{"compound": "amorphous Al₂O₃ on an amorphous InGaZn₄O₇ substrate", "system": "added W atom (bonded to 6 O at 1.77 to 2.12 Å; 2.7 Å into the amorphous InGaZn4O7 from the interface) at W on Zn's site with added H (charge +5; 1.9 Å into the amorphous InGaZn4O7 from the interface) in a stack", "method": "PBEsol ΔSCF on HSE06 geometries", "remark": "atoms' shifts narrowly missed their lab check; one small model of the interface; includes a wider rearrangement of the stack; an unsure alignment", "W 4f7/2 core-level binding energy referenced to the a-InGaZn₄O₇ VBM (calibrated against one experimental line) [eV]": 33.60}
{"compound": "Ge(100)-(2×1):H,SH with one of each on every dimer and all SH along the same edge of the row", "system": "W atom (in F5W; bonded to 5 F, and to S of the surface) of the adsorbed product of the step S-H* + WF6 → S-WF5* + HF, adsorbate coverage of 0.78 per nm²", "method": "HSE06 ΔSCF on r²SCAN+rVV10 geometries", "remark": "its lab check passed, but had no case like this; its calibration, in a metal, may not carry over; the product may have lower forms; less sure, as electrons probably drifted into a level that the hole pulls down; functionals disagree widely; less sure for a transition metal in a compound", "W 4f7/2 BE (vs. E_vac of the adsorbate-free surface, one-point calibration to experiment) [eV]": 40.88}
{"compound": "amorphous Al2O3 between W(110) electrodes with 6.2 more O per nm²", "system": "W atom (bonded to 1 H at 1.76 Å and 10 W at 2.62 to 3.21 Å; bonded to the added H; in the electrode's outer plane) at H on O's site (1.5 Å into the amorphous Al2O3 from the electrode's outer plane) in a stack", "method": "r²SCAN ΔSCF", "remark": "atoms' shifts narrowly missed their lab check; one small model of the interface; the stack has a lower, rebuilt form; includes a wider rearrangement of the stack; atoms move off their sites", "Fermi-level-referenced W 4f7/2 binding energy (calibrated with one measured line) [eV]": 30.50, "W 4f core-level shift (CLS) referenced to the mean binding energy within the electrode in the absence of the defect [eV]": -0.62}
{"compound": "bare W(110)", "system": "surface W atom (bonded to 10 W, and to F of the adsorbate; level with the adsorbate-free surface's top heavy atom; one of 2 alike) beside reacted CF2 (split into CF (on W) and F (on W)), coverage 0.88 per nm²", "method": "r²SCAN ΔSCF on r²SCAN+rVV10 geometries", "remark": "its lab check passed, but had no case like this; other products may be lower", "W 4f7/2 core-level binding energy relative to E_F (calibrated against one experimental peak) [eV]": 31.37, "W 4f7/2 BE shift from the substrate signal [eV]": -0.02, "initial-state W 4f7/2 chemical shift referenced to the substrate signal [eV]": 0.14, "W 4f7/2 final-state shift vs. the substrate line [eV]": -0.16}
{"compound": "orthorhombic Hf₀.₅Zr₀.₅O₂ film between (001)-oriented tungsten electrodes, with 6.0 extra oxygen atoms per square nanometer", "system": "W atom (bonded to 1 H at 1.84 Å and 11 W at 2.67 to 3.19 Å; bonded to the added H; 3.2 Å into the electrode from the electrode's outer plane that the polarization points away from) at interstitial H (3.1 Å into the electrode from the electrode's outer plane that the polarization points away from) in a stack", "method": "r²SCAN ΔSCF", "remark": "atoms' shifts narrowly missed their lab check; one small model of the interface; the stack has a lower, rebuilt form", "Fermi-level-referenced W 4f7/2 binding energy (calibrated with one measured line) [eV]": 31.03, "W 4f core-level shift (CLS) referenced to the mean binding energy within the electrode in the absence of the defect [eV]": 0.05}
{"compound": "monoclinic HfO₂(1̄11) hydroxylated to 2.3 bridged and 2.3 terminal OH groups/nm²", "system": "W atom (in Cl5W; bonded to 5 Cl, and to O of the surface) of reacted WCl6 (split into Cl5W (on Hf and O) and Cl (on Hf)), adsorbate coverage of 0.76 per nm²", "method": "r²SCAN ΔSCF on r²SCAN+rVV10 geometries", "remark": "its lab check passed, but had no case like this; its calibration, in a metal, may not carry over; other products may be lower; less sure, as electrons probably drifted into a level that the hole pulls down; functionals disagree widely; less sure for a transition metal in a compound", "W 4f7/2 BE (vs. E_vac of the adsorbate-free surface, one-point calibration to experiment) [eV]": 41.03}
{"compound": "bare TiN(100)", "system": "W atom (in Cl4W; bonded to 4 Cl, and to N and Ti of the surface) of reacted WCl6 (split into Cl4W (on N and Ti) and 2 × Cl (on Ti)), coverage 0.86 per nm²", "method": "RPBE ΔSCF on r²SCAN+rVV10 geometries", "remark": "its lab check passed, but had no case like this; its calibration, in a metal, may not carry over; other products may be lower; less sure for a transition metal in a compound", "W 4f7/2 core-level binding energy relative to E_F (calibrated against one experimental peak) [eV]": 31.88}
{"compound": "bare (001) surface of C54-TiSi₂", "system": "W atom (in C6O5W; bonded to 6 C) of reacted W(CO)6 (split into C6O5W (on Si and Ti) and O (on Si and Ti)), adsorbate coverage of 0.64 per nm²", "method": "PBEsol ΔSCF on r²SCAN+rVV10 geometries", "remark": "its lab check passed, but had no case like this; the thin slab distorts; the surface is metastable, as it has a lower form; its calibration, in a metal, may not carry over; other products may be lower; less sure for a transition metal in a compound", "W 4f7/2 core-level binding energy relative to E_F (calibrated against one experimental peak) [eV]": 31.65}